DFT results

SiFN(CH3)2 adsorbate on Ru/Si-terminated RuSi(110) in the CsCl structure; rev-vdW-DF2; nearest surface Si distance from adsorbate N 2.04 Å; nearest surface Ru distance from adsorbate Si 2.37 Å; shortest Si-Si bond length at the adsorbate/surface interface 2.58 Å; length of the C–N bond in the adsorbed state 1.48 Å; length of the N–Si bond in the adsorbed state 1.86 Å; length of the Si–F bond in the adsorbed state 1.62 Å
SiH3N(CH3)2 adsorbed on Si-terminated IrSi(011) (axes b < a < c); rev-vdW-DF2 (remark: a pose with a barely broken bond is lower; some starts fell apart, so it may be short-lived); nearest surface Si distance from adsorbate N 1.99 Å; length of the C–N bond in the adsorbed state 1.50 Å; length of the N–Si bond in the adsorbed state 1.84 Å; longest Si–H bond in the adsorbed species 1.50 Å
HNEt2 adsorbed on bare NiSi(010), in the setting Pnma, whose b is the shortest axis, undissociated, 0.89 molecules/nm²; r2SCAN+rVV10 (remark: the thin slab distorts; the surface is metastable, as it has a lower form); minimum N-Si distance between adsorbate N and surface Si 1.96 Å; largest Δr(C–N) upon adsorption 0.046 Å; largest Δr(C–H) upon adsorption -0.014 Å; largest Δr(N–H) upon adsorption 0.014 Å
SiF2N(CH3)2 on Si-terminated RhSi(011) in the MnP structure, indexed with b < a < c; rev-vdW-DF2; nearest surface Si distance from adsorbate N 1.95 Å; nearest surface Rh distance from adsorbate Si 2.28 Å; shortest Si-Si bond length at the adsorbate/surface interface 2.76 Å; length of the C–N bond in the adsorbed state 1.49 Å; length of the N–Si bond in the adsorbed state 1.89 Å; length of the Si–F bond in the adsorbed state 1.62 Å
adsorbed atomic N on Si-terminated CoSi2(111); rev-vdW-DF2 (remark: the surface itself rearranges); nearest surface Si distance from adsorbate N 1.71 Å; nearest surface Co distance from adsorbate N 1.86 Å
NH2* on Si-terminated tetragonal MoSi2(112) with N* preadsorbed at 9.7 nm⁻², A = 1.24 nm²; rev-vdW-DF2 (remark: the surface itself rearranges; the layer has a lower arrangement that the search missed; may include a further rebuilding of the surface); nearest surface Si distance from adsorbate N 1.70 Å; longest N–H bond in the adsorbed species 1.02 Å
Al(NMe2)3 adsorbed on amorphous SiO2 with 4.1 OH per nm², undissociated, 0.69 molecules/nm²; r2SCAN+rVV10 (remark: one small patch, and a learned potential made the glass; the surface is metastable, as it has a lower form; at best metastable, as a reacted form is lower in r2SCAN+rVV10); minimum N-Si distance between adsorbate N and surface Si 2.07 Å; minimum Al-O distance between adsorbate Al and surface O 1.87 Å; closest H···N hydrogen-bonding contact, surface O-H as donor 1.54 Å; largest Δr(Al–N) upon adsorption 0.136 Å; largest Δr(C–N) upon adsorption 0.032 Å; largest Δr(C–H) upon adsorption -0.014 Å
pyridine adsorbed on bare Si0.5Ge0.5(100), with buckled dimers (p(2×2)), coverage 0.82 per nm², intact; r2SCAN+rVV10 (remark: one random arrangement of the alloy); minimum N-Si distance between adsorbate N and surface Si 1.90 Å; largest Δr(C–N) upon adsorption 0.018 Å; largest Δr(C–C) upon adsorption -0.011 Å